HSE06 hybrid DFT gives LiClF₆ in R-3 a theoretical band gap of 4.47 eV. DFT (PBEsol) gives TlInAl2Po4 in P4/mcc an energy of formation of -0.20 eV/atom.